{"compound": "tetragonal Ni₂VZrSi₄", "space_group": "#99", "method": "PET-OMat-S (machine-learned potential)", "bulk modulus [GPa]": 145}
{"compound": "orthorhombic Ga₂Cu₃Ni₃", "space_group": "#47", "method": "HSE06", "bulk modulus [GPa]": 159}
{"compound": "hexagonal AlAgY", "space_group": "#189", "method": "GGA-PBEsol", "bulk modulus [GPa]": 87}
{"compound": "orthorhombic Ir₂Ru₃Sc₆", "space_group": "#71", "method": "GGA-PBEsol", "bulk modulus [GPa]": 138}